Computed values

At the r2SCAN-L level, Ag substituting for Ti in C15 TiCo2 (Fd-3m) (1 in 16) shows a density of states within about 0.4 eV of the Fermi level of 1.373 states/eV per atom.